amorphous HfO2 with 6.7 OH/nm², methoxo(methyl)bis(methylcyclopentadienyl)hafnium adsorbed on a full inhibitor layer of trimethoxy(propyl)silane (bound by Si(nPr)(OMe)3 + H* → SiC5H13O2* + CH4O; 2.5 per nm²), 1.19 nm² cell by transition-state theory on HSE06-D3(BJ)//r²SCAN+rVV10 (remark: not checked against measurements; one patch of a glass that a learned potential made; with estimated vibrations) -> Arrhenius activation energy for molecular desorption (250 °C) 0.73 eV, base-10 logarithm of the rate constant for desorption of the intact molecule in s⁻¹ at 150 °C 10.0, base-10 logarithm of the rate constant for desorption of the intact molecule in s⁻¹ at 250 °C 11.7, base-10 logarithm of the rate constant for desorption of the intact molecule in s⁻¹ at 350 °C 12.8
amorphous Si3N4 with surface densities of 4.3 NH2 and 4.3 NH per nm², thiophene adsorbed, 1.16 nm² cell by transition-state theory on optB88-vdW//r²SCAN+rVV10 (remark: not checked against measurements; one patch of a glass that a learned potential made; the slab has a lower form) -> Arrhenius activation energy for molecular desorption (250 °C) 0.51 eV, base-10 logarithm of the rate constant for desorption of the intact molecule in s⁻¹ at 150 °C 9.6, base-10 logarithm of the rate constant for desorption of the intact molecule in s⁻¹ at 250 °C 10.8, base-10 logarithm of the rate constant for desorption of the intact molecule in s⁻¹ at 350 °C 11.5, base-10 logarithm of the rate constant for desorption of the intact molecule in s⁻¹ at 450 °C 12.1
methylated a-SiO2 (SiOCH model) with 2.8 Si-CH3 and 1.4 OH per nm², RuO4 adsorbed on a full inhibitor layer of butyl(dimethylamino)dimethylsilane (bound by SiMe2(nBu)(NMe2) + H* → SiC6H15* + C2H7N; 0.7 per nm²), 1.45 nm² cell by transition-state theory on HSE06-D3(BJ)//r²SCAN+rVV10 (remark: not checked against measurements; one patch of a glass that a learned potential made; the slab may have a lower form; with estimated vibrations) -> Arrhenius activation energy for molecular desorption (250 °C) 0.40 eV, base-10 logarithm of the rate constant for desorption of the intact molecule in s⁻¹ at 150 °C 10.6, base-10 logarithm of the rate constant for desorption of the intact molecule in s⁻¹ at 250 °C 11.5, base-10 logarithm of the rate constant for desorption of the intact molecule in s⁻¹ at 350 °C 12.1
bare W(110), diethyl sulfide adsorbed, 1.13 nm² cell by transition-state theory on r²SCAN+rVV10 -> Arrhenius activation energy for molecular desorption (250 °C) 2.41 eV, base-10 logarithm of the Arrhenius A factor for non-dissociative desorption in s⁻¹ at 250 °C 17.4, base-10 logarithm of the rate constant for desorption of the intact molecule in s⁻¹ at 150 °C -11.3, base-10 logarithm of the rate constant for desorption of the intact molecule in s⁻¹ at 250 °C -5.8, base-10 logarithm of the rate constant for desorption of the intact molecule in s⁻¹ at 350 °C -2.1, base-10 logarithm of the rate constant for desorption of the intact molecule in s⁻¹ at 450 °C 0.6
bare Ru(0001), bis(cyclopentadienyl)ruthenium adsorbed on a full inhibitor layer of (dimethylamino)trimethylsilane (bound by SiMe3(NMe2) → SiC5H14N* + ½ H2; 1.9 per nm²), 1.57 nm² cell by transition-state theory on optB88-vdW//r²SCAN+rVV10 (remark: not checked against measurements; with estimated vibrations) -> Arrhenius activation energy for molecular desorption (250 °C) 0.55 eV, base-10 logarithm of the rate constant for desorption of the intact molecule in s⁻¹ at 150 °C 9.7, base-10 logarithm of the rate constant for desorption of the intact molecule in s⁻¹ at 250 °C 11.0, base-10 logarithm of the rate constant for desorption of the intact molecule in s⁻¹ at 350 °C 11.8
clean Mo(110), trimethylamine adsorbed, 1.12 nm² cell by transition-state theory on rev-vdW-DF2//r²SCAN+rVV10 (remark: this method missed its lab check on desorption) -> Arrhenius activation energy for molecular desorption (250 °C) 1.08 eV, base-10 logarithm of the rate constant for desorption of the intact molecule in s⁻¹ at 150 °C 3.9, base-10 logarithm of the rate constant for desorption of the intact molecule in s⁻¹ at 250 °C 6.4, base-10 logarithm of the rate constant for desorption of the intact molecule in s⁻¹ at 350 °C 8.0, base-10 logarithm of the rate constant for desorption of the intact molecule in s⁻¹ at 450 °C 9.2
amorphous Al2O3 with 7.2 OH per nm², tricarbonyl(trimethylenemethane)ruthenium adsorbed on a full inhibitor layer of bis(dimethylamino)dimethylsilane (bound by SiMe2(NMe2)2 + H* → SiC4H12N* + C2H7N; 1.8 per nm²), less one molecule per cell,, 1.11 nm² cell by transition-state theory on HSE06-D3(BJ)//r²SCAN+rVV10 (remark: not checked against measurements; one patch of a glass that a learned potential made; the slab has a lower form; with estimated vibrations) -> Arrhenius activation energy for molecular desorption (250 °C) 0.73 eV, base-10 logarithm of the rate constant for desorption of the intact molecule in s⁻¹ at 150 °C 8.8, base-10 logarithm of the rate constant for desorption of the intact molecule in s⁻¹ at 250 °C 10.5, base-10 logarithm of the rate constant for desorption of the intact molecule in s⁻¹ at 350 °C 11.6
bare Cu(111), tetraisopropoxohafnium adsorbed on a full inhibitor layer of acetylacetone (enol) (bound by Hacac → C5H7O2* + ½ H2; 2.7 per nm²), less one molecule per cell,, 1.48 nm² cell by transition-state theory on r²SCAN+rVV10 (remark: not checked against measurements; with estimated vibrations) -> Arrhenius activation energy for molecular desorption (250 °C) 1.11 eV, base-10 logarithm of the Arrhenius A factor for non-dissociative desorption in s⁻¹ at 250 °C 21.0, base-10 logarithm of the rate constant for desorption of the intact molecule in s⁻¹ at 150 °C 7.8, base-10 logarithm of the rate constant for desorption of the intact molecule in s⁻¹ at 250 °C 10.4, base-10 logarithm of the rate constant for desorption of the intact molecule in s⁻¹ at 350 °C 12.1